Simulation summary

| formula | space group | system | theory | E$_{form}$ [eV] |
|---|---|---|---|---|
| TaNb$_{4}$TiC$_{3}$ | Cm | neutral vacant C site (next to 4 Nb and 2 Ti), 36-site supercell, all Δμ = 0 relative to the elemental phases | PBEsol | 2.8 |